Simulation summary

crystal	space group	system	method	remark	result	observed
V2Ru2Ga(1 1 0)	Cmcm, #63	slab thickness = 5.9 Å	HSE	doubtful: it includes the strain energy of another functional's geometry	surface energy 2.94 J/m²	-
HfMoSi4	P4/mmm, #123	neutral vacancy on the Si sublattice (V_Si) (14-fold site), 24-atom supercell, elemental reference states	GGA-PBEsol	doubtful: a label or description may not fit the structure that was computed	defect formation energy 2.93 eV	-
Fe3B2(1 0 1)	P4/mbm, #127	slab thickness = 5.0 Å	PBEsol+DMFT	-	largest lasting moment of a d shell in the paramagnet 2.129 μB; largest instantaneous moment of a d shell 2.517 μB	-
ZrTi2TaN	P4/mmm, #123	-	GGA-PBEsol	doubtful: the cell and its end members may not have kept one structure	energy of mixing from Ti3TaN and Zr3TaN in the Pm-3m structure 15.10 meV/atom	-
InP(1 0 0)	P42/mnm, #136	slab thickness = 10.8 Å	HSE	-	mean distance to the nearest neighbour 2.508 Å; distance between the film's outermost nuclei 8.565 Å; shortest distance between two atoms 2.456 Å	-
In6GaAs7	I-4m2, #119	neutral vacancy on the As sublattice (V_As) (site 2 of 4), supercell size: 28 atoms	optB88-vdW	-	computed gap between filled and empty levels 0.000 eV	-
PdAgZn2	P4/mmm	Au substituting for Pd, 1 in 8	GGA-PBEsol	-	lattice constant a 2.886 Å; lattice constant c 7.004 Å; mean distance from the doped site to its 12 nearest neighbours 2.738 Å; change in volume per atom 0.941 %	-
MgNd2Ni2(1 0 0)	P4/mbm, #127	slab thickness = 3.7 Å	PBEsol+SOC	-	net moment 1.43 μB per atom	-
ordered W0.8Mo0.2(1 0 0)	I4/m, #87	slab thickness = 7.0 Å	GGA-PBEsol	-	surface energy 3.96 J/m²	-
Zr5Ru4Ni(1 0 1)	P4/mmm, #123	slab thickness = 9.5 Å	LDA	doubtful: it includes the strain energy of another functional's geometry	surface energy 2.80 J/m²	-
Ti2W(1 1 0)	I4/mmm, #139	slab thickness = 11.3 Å	HSE	-	work function 4.68 eV	-
CaNi4Sb2	I4/mcm, #140	-	SevenNet-l3i5 (machine-learned potential)	-	elastic constant C44 32.09 GPa; Poisson's ratio (Hill average) 0.372; longitudinal speed of sound in a polycrystal 4.435 km/s; transverse speed of sound in a polycrystal 2.004 km/s; elastic Debye temperature 264.1 K	-
Ca2MgPt4Al3	P-4m2, #115	Cd replacing Mg (Cd_Mg), 1/4 substitution	AM05	-	density of states within about 0.4 eV of the Fermi level 0.442 states/eV per atom	-
Ta2Nb4MoW5	Cm	-	WC	-	density of states within about 0.4 eV of the Fermi level 0.728 states/eV per atom	-
Mg4NiCu(1 0 1)	P4/mcc, #124	slab thickness = 8.0 Å	r²SCAN+rVV10	-	surface energy 1.21 J/m²	-
Y2Ni6B	Fm-3m	-	r²SCAN+rVV10	doubtful: the average over energy may be far from the value at the Fermi level itself, and can even change the other way	density of states within about 0.2 eV of the Fermi level 0.685 states/eV per atom	-
ScPtAl	Pnma, #62	neutral Al self-interstitial (Al_i), 24-atom supercell, elemental reference states	HSE	doubtful: it includes the strain energy of another functional's geometry	defect formation energy 1.96 eV	-
α-AlF3	R-3c, #167	-	HSE	-	computed widest gap near the Fermi level 10.25 eV; computed gap between filled and empty levels 10.25 eV	band gap 11.0 eV (approximate value)
Zn2Ag3	C2/m, #12	-	r²SCAN	-	density 9.482 g/cm³; mean distance to the nearest neighbour 2.712 Å; lattice constant a 8.437 Å; lattice constant b 4.131 Å; lattice constant c 5.903 Å; β of the conventional cell 129.3 °	-
TaRu3	P63/mmc, #194	-	GGA-PBEsol	-	energy of formation -0.16 eV per atom	-
Ta3PbS6	P63/mcm	neutral Ta vacancy (site 2 of 2), 40-atom cell	r²SCAN+SOC	-	density of states within about 0.4 eV of the Fermi level 0.308 states/eV per atom	-
Zr4AuN3	P63/mmc, #194	neutral vacancy on the Au sublattice (V_Au), 48-atom supercell, elemental reference states	GGA-PBEsol	-	defect formation energy 2.00 eV	-
La2Pd4BiSb3	P-4m2, #115	neutral Pd-on-Sb antisite (Pd_Sb) (5-fold site), 30-atom supercell, elemental reference states	r²SCAN	-	defect formation energy 2.11 eV	-
ordered Zr0.5Ti0.5O2(1 0 0)	P-421m, #113	slab thickness = 9.4 Å	LDA+U	-	electron affinity 4.60 eV	-
ordered Mg0.2Cd0.2Zn0.6Te	-	(010) film, roughly 9 angstroms thick, using the ordered phase's crystallographic axes, outermost tellurium atoms replaced by oxygen	HISS	-	ionization potential 6.01 eV	-
ordered Sr0.5Ca0.5RhGe	P4mm, #99	Cd replacing Ca (Cd_Ca), 1/4 substitution	HSE	-	density of states within about 0.4 eV of the Fermi level 0.394 states/eV per atom	-
Ru2NiCu	P4/mmm, #123	Mn replacing Cu (Mn_Cu), 1/9 substitution	WC	-	density of states within about 0.4 eV of the Fermi level 1.278 states/eV per atom; spin polarisation near the Fermi level -0.42 %; largest spin moment on one atom 2.655 μB	-
Bi6TeO12	R-3	S substituting for O (next to 1 Te), 1 in 24	LDA	-	computed widest gap near the Fermi level 2.121 eV; computed gap between filled and empty levels 2.121 eV	-
MoSTe	Pmmn, #59	sheet, 2L	LDA	-	ionization potential 5.27 eV	-
Ba2Pd4AuGe3	P-4m2, #115	neutral Pd-on-Ge antisite (Pd_Ge) (4-fold site), 30-atom supercell, elemental reference states	GGA-PBEsol	-	defect formation energy 0.16 eV	-
Ba2Si3O8(0 0 1)	P21/c, #14	slab thickness = 13.9 Å	GGA-PBEsol	-	ionization potential 3.55 eV	-
CaB2SnO6	R-3	neutral H interstitial, 40-atom cell, from the pure elements	HSE	doubtful: it includes the strain energy of another functional's geometry	defect formation energy 2.11 eV	-